- AlN (wurtzite), La content 33.3% of cation sites, stress-free, one quasi-random Al32La16N48 cell: r²SCAN+rVV10 density 4.874 g/cm³, effective polar phonon frequency (perpendicular to c) 404 cm-1, effective polar phonon frequency (along c) 383 cm-1
- HF adsorbate on a hydroxylated TiO2(001) anatase surface with a terminal OH coverage of 4.7 per nm², coverage 0.78 per nm², intact: ωB97M-V//r²SCAN+rVV10 (remark: not checked against measurements; the real surface's reconstruction is left out; at best metastable, as a reacted form is lower in r2SCAN+rVV10) adsorption energy (negative if bound) -0.60 eV
- clean Ru(0001) surface, Si atom (in Cl3Si; bonded to 3 Cl, and to 2 Ru of the surface) of reacted SiCl4 (split into Cl3Si (on Ru) and Cl (on Ru)), coverage 0.99 per nm²: r²SCAN ΔSCF on r²SCAN+rVV10 geometries (remark: its lab check passed, but had no case like this; other products may be lower) core-level Si 2p3/2 binding energy (from the Fermi level, calibrated to one measured line) 101.39 eV
- a Si dangling bond (backed by three Si) near the interface of Al2O3 on Si(001), 0.9 Å into the Si from interface 1, the upper (001) face of Si against Al2O3, total charge +1, reaction: Si-H + H in a bond of the channel → bare Si + H2: HSE06 hybrid DFT (remark: one path at one site in one model; an end point may not be fully relaxed; more than one step, with one saddle converged; the path dips below its end; this method missed its lab check) reverse barrier 0.05 eV
- clean W(110) surface, reaction Ru(EtCp)2 → C14H17Ru* + H* (by C-H scission; Ru(EtCp)2 = bis(ethylcyclopentadienyl)ruthenium) at a full inhibitor layer of (dimethylamino)trimethylsilane (bound by SiMe3(NMe2) → SiC5H14N* + ½ H2; 2.0 per nm²), less one molecule per cell,, 1.48 nm² cell: r²SCAN+rVV10 (remark: other bonds change too) Bader charge of the reacting W atom at the transition state 0.24 e, Bader charge of the reacting C atom at the transition state -0.41 e, Bader charge of the reacting H atom at the transition state -0.12 e
- gas-phase dissociative electron attachment e⁻ + ZrCpBr → ZrCp⁻ + Br: r²SCAN-D4//ωB97X-D3(BJ) (remark: not checked against measurements) thermochemical threshold energy at 0 K 4.29 eV
- gas-phase dissociative ionization e⁻ + AlMe3(PMe3) → AlMe3⁺ + PMe3 + 2 e⁻: B2GP-PLYP-D3(BJ)//ωB97X-D3(BJ) (remark: not checked against measurements) thermochemical threshold energy at 0 K 9.80 eV
- amorphous SiCN:H dielectric whose H atomic fraction is 39% (represented by Si36N22C28H54), reaction Si-H + HF → Si-F + H2 of one molecule with one Si-H bond, at one 1.49 Å bond picked for a low transition state, with the attacked Si bonded to 1 H, 2 N and 1 C, and the leaving H to 1 Si, before the molecule comes: r²SCAN+rVV10 (remark: the glass is a bond-switching model) Bader charge of the attacked Si 2.89 e, Bader charge of the leaving H -0.69 e
- interstitial H in the Si4O5N2/Si(001) interface region, 4.3 Å into the amorphous Si4O5N2 from interface 1, bonded to 1 N at charge +1, bonded to 1 Si at charge -1: HSE06 hybrid DFT (remark: one site in one model) net spin moment (charge state -1) 0.00 μB, length of the H atom's shortest bond, to Si (charge state -1) 1.495 Å, intrinsic atomic orbital (IAO) charge of the H atom (charge state -1) -0.25 e
- the reaction CH3CH2CH2* → CH3CH2CH* + H* on Si-terminated PtSi(011) (axes b < a < c): optB88-vdW//rev-vdW-DF2 (remark: not checked against measurements) reaction energy (each species adsorbed separately) 0.79 eV
- reaction Si(NH2)2(NHSiH3)2 + H2O → NH3 + Si(OH)(NH2)(NHSiH3)2 in aqueous solution, undissociated molecules at 1 mol/L in pure water, no explicit solvent: r²SCAN-D4/SMD//B3LYP-D4 (remark: checked against only a few measurements) Gibbs energy of reaction at 25 °C -51.9 kJ/mol
- single Au atom on free-standing ML 1H-WS2 with an in-plane S divacancy, both vacancies in the top face at adjacent sites, where it lands from below: r²SCAN+rVV10 (remark: this method missed its lab check) height above the sheet's mid-plane -3.84 Å
- aqueous cleavage of the Si-F bond of Si(SiH3)3-F (a cluster model of silicon after a halogen's etch) by water (helped by NH4⁺), 3 further explicit waters, etchant at 1 mol/L, direct path with no adduct: ωB97M-V/SMD//B3LYP-D4 (remark: this method missed its lab check; the change with temperature is unreliable) Gibbs energy barrier at 80 °C (largest rise from the reactants or any minimum reached first) 91.8 kJ/mol, log10 of the Eyring rate per bond in s⁻¹ (80 °C, 1 mol/L of etchant) -0.7
- amorphous In-Ga-Zn oxide (In:Ga:Zn = 1:1:4), O atom (bonded to 1 Ga and 2 Zn; to 1 Ga and 3 Zn without the defect; 3.51 Å from the defect) at an O vacancy holding one H (charge -1; as H on metal; the missing O was bonded to 4 Zn; nearest metals Zn at 1.5 Å, Zn at 1.7 Å, In at 2.1 Å, Zn at 2.7 Å and Zn at 3.3 Å): LAK on r²SCAN geometries (remark: such values missed their lab check; a learned potential made the glass; it may ionize in a larger cell; metals trap two of the electrons, and in HSE06 such forms are almost never as stable as charge +1) quadrupole coupling C_Q of ¹⁷O 3.68 MHz
- neutral Ru atom interacting with a neutral Sb atom in vacuum, lowest electronic state found, spin-unrestricted: scalar-relativistic Hartree-Fock (remark: unlike r2SCAN's) net number of unpaired spins (1.8 Å apart) 5
- Co substituting for Si at the coincidence interface of B20 CoSi(001) with N-terminated TiN(111), most stable site, one antisite atom per 1.15 nm², matched at 6:15 surface cells, rotated by 0°, TiN strained by 1.5% and -2.4%: r2SCAN meta-GGA (remark: an idealized interface, with no sites tried inside the TiN; the host has moments that may be an artifact; the interface was relaxed in a higher electronic state) shortest Co-N distance from the antisite atom 1.92 Å, shortest Co-Co distance from the antisite atom 2.39 Å, shortest Co-Si distance from the antisite atom 2.49 Å, shortest Co-Ti distance from the antisite atom 2.62 Å, Bader charge of the Co antisite atom 0.52 e, Hirshfeld magnetic moment of the Co antisite atom 1.71 μB
- clean Ir(111) surface, C atom (in C4H10NSi; bonded to 2 H, N and C; one of 2 alike) of reacted SiH3(NEt2) (split into C4H10NSi (on Ir) and 3 × H (on Ir)), coverage 0.98 per nm²: RPBE ΔSCF on r²SCAN+rVV10 geometries (remark: not checked against measurements; other products may be lower; the hole is probably overscreened in this small cell; a charge-transfer final state, so the main line may lie higher) core-level C 1s binding-energy shift (relative to C bonded to 2 H, N and C in gaseous SiH3(NEt2), after adding the adsorbate-free surface's work function) -0.30 eV
- pre-reactive complex of the abstraction HfCl4 + CH3 → HfCl3 + CH3Cl in the gas phase, doublet: r²SCAN-D4//ωB97X-D3(BJ) (remark: not checked against measurements; strong spin-orbit coupling is left out) enthalpy at 298 K relative to the separated reactants -16.4 kJ/mol
- the reaction CN* → C* + N* on Si-terminated tetragonal MoSi2(112): rev-vdW-DF2 (remark: not checked against measurements; the surface itself rearranges) reaction energy (each species adsorbed separately) -0.15 eV
- gaseous Mo(MeCp)⁺, cation of: (methylcyclopentadienyl)molybdenum: ωB97M-V//ωB97X-D3(BJ) ground-state spin multiplicity 3
- N_Rh substitutional defect 3.3 Å beneath the Si-terminated MnP-type RhSi(011) surface, axes b < a < c, N relaxes off the site: BEEF-vdW on rescaled rev-vdW-DF2 geometries (remark: the same calculation in rev-vdW-DF2 missed its lab check on pure metals) substitution energy (N taken from gaseous NH3 minus 3/2 H2, Rh returned to solid Rh) 3.52 eV
- scission of surface-bound MoO(OH)I2 into surface-bound MoOI2 and OH on Mo(321): harmonic transition-state theory on r²SCAN+rVV10//rev-vdW-DF2 (remark: the same calculation in rev-vdW-DF2 missed its lab check on barriers; a bond is so stretched that an adsorbate may be little more than its pieces; the barrier may be far too high, as the path may not begin at the reactant's lowest pose) log10 of the forward rate constant in s⁻¹ (200 °C) 7.9, log10 of the forward rate constant in s⁻¹ (300 °C) 8.8, log10 of the forward rate constant in s⁻¹ (400 °C) 9.4, log10 of the backward rate constant in s⁻¹ (300 °C, per site at unit coverages) 2.2
- amorphous MoO3 with 4.1 OH per nm² (a model of molybdenum's native oxide) versus amorphous Si3N4 with 4.3 NH2 and 4.3 NH per nm², initial uptake of bis(acetylacetonato)dioxomolybdenum with no inhibitor, precursor at 10 Pa: transition-state theory on HSE06-D3(BJ)//r²SCAN+rVV10 (no better than guessing on published processes) (remark: r2SCAN+rVV10 missed its lab check on sticking probabilities; first steps on ideal surfaces, not a film's selectivity; one patch of a glass that a learned potential made; the limits are for a further step that takes 1 s or no time; the slab has a lower form; this approach missed its lab check on selectivity; uptake on Si3N4 may be too low; uptake on oxidised Mo is rough) lower limit of log10 of the uptake rate on oxidised Mo over that on Si3N4 (150 °C) -7.4, lower limit of log10 of the uptake rate on oxidised Mo over that on Si3N4 (250 °C) -7.2, lower limit of log10 of the uptake rate on oxidised Mo over that on Si3N4 (350 °C) -6.4, upper limit of log10 of the uptake rate on oxidised Mo over that on Si3N4 (150 °C) 0.0, upper limit of log10 of the uptake rate on oxidised Mo over that on Si3N4 (250 °C) 0.4, upper limit of log10 of the uptake rate on oxidised Mo over that on Si3N4 (350 °C) -2.3
- the reaction RhCp(CO)2(g) → Rh(s) + 5/2 C2H2(g) + 2 CO(g): optB88-vdW//rev-vdW-DF2 (remark: this method missed its lab check, putting depositions too far uphill) electronic reaction energy 6.37 eV, reaction free energy with each gas at 1 bar (200 °C) 3.45 eV, reaction free energy with each gas at 1 bar (300 °C) 2.91 eV, reaction free energy with each gas at 1 bar (400 °C) 2.36 eV
- otherwise Cl-covered Si(001) with a (2×1) reconstruction, reaction Si2H6(g) → Si2H5* + H* (dissociative adsorption) at the two atoms of one dimer (bare Si and bare Si), 2.36 nm² cell: rev-vdW-DF2//r²SCAN+rVV10 (remark: not checked against measurements) adsorption energy before reaction (negative if bound) -0.69 eV, reaction energy (from the separated reactants to the product) -2.25 eV
- InGaZnO4 (amorphous), In atom (bonded to 6 O; 3.70 Å from the defect) at interstitial H (charge -1; as H on metal; nearest metals In at 1.8 Å, Zn at 2.0 Å, Ga at 2.9 Å, Ga at 3.0 Å and Ga at 3.2 Å): HSE06 on r²SCAN geometries (remark: such values missed their lab check, which had only other elements; a learned potential made the glass; usually not the lowest form at this charge; includes a lasting rearrangement of the glass) quadrupole coupling C_Q of ¹¹⁵In -148 MHz
- amorphous Ga-Zn oxide (Ga:Zn = 2:1), Ga atom (bonded to 4 O and 1 H; to 4 O without the defect; 1.86 Å from the defect) at interstitial H (charge -1; as H on metal; nearest metals Ga at 1.6 Å, Ga at 1.9 Å, Ga at 2.6 Å, Zn at 2.7 Å and Zn at 3.2 Å): LAK on r²SCAN geometries (remark: such values missed their lab check; a learned potential made the glass; usually not the lowest form at this charge; the sign means little, as η is near 1) quadrupole coupling C_Q of ⁷¹Ga 26.9 MHz
- amorphous multicomponent oxide with In, Ga and Zn cations in a mole ratio of 2:1:2, O atom (bonded to 3 In and 1 Zn; 3.07 Å from the defect) at an O vacancy (charge +2; the missing O was bonded to 1 In and 3 Zn; nearest metals Zn at 1.8 Å, Zn at 2.7 Å, In at 3.1 Å, Zn at 3.5 Å and Ga at 3.6 Å): r2SCAN meta-GGA (remark: such values missed their lab check; a learned potential made the glass; includes a lasting rearrangement of the glass) quadrupole coupling C_Q of ¹⁷O 0.71 MHz, field-gradient asymmetry η 0.71
- amorphous Al2O3 surface with an OH density of 7.2 nm⁻², reaction Mo(cht)(CO)3 → Mo(cht)(CO)2* + CO (Mo(cht)(CO)3 = tricarbonyl(cycloheptatriene)molybdenum) at a full inhibitor layer of acetylacetone (enol) (bound by Hacac + OH* → C5H7O2* + H2O; 3.6 per nm²), 1.11 nm² cell: r²SCAN+rVV10 (remark: a surface atom is drawn up, over an unknown barrier; an unconfirmed saddle; one patch of a glass that a learned potential made; the slab has a lower form) reacting Mo-O distance at the transition state 2.60 Å, reacting Mo-C distance at the transition state 2.74 Å
- gas-phase reaction BF3(OMe2) → BF3 + Me2O: CCSD(T)//PBE0-D3(BJ) bond dissociation enthalpy at 298 K 60.6 kJ/mol
- Sr3Hg2 [P4/mbm, #127], r2SCAN structure: DFT (PBEsol) (remark: a lower, magnetic state may exist) ballistic conductance per area (across the (001) plane) 0.316 ×10¹⁵ S/m², ballistic conductance per area (across the (100) plane) 0.244 ×10¹⁵ S/m², ballistic conductance per area (across the (110) plane) 0.270 ×10¹⁵ S/m², ballistic conductance per area (across the (101) plane) 0.326 ×10¹⁵ S/m², ballistic conductance per area (across the (111) plane) 0.333 ×10¹⁵ S/m²
- MnP-type NiSi [Pnma], In on Ni's site: r2SCAN meta-GGA (remark: not checked against measurements) relaxation volume 15.3 Å³, slope of the formation energy with tensile biaxial strain in the (001) plane -257 meV/%, slope of the formation energy with tensile strain under uniaxial stress along [100] -47 meV/%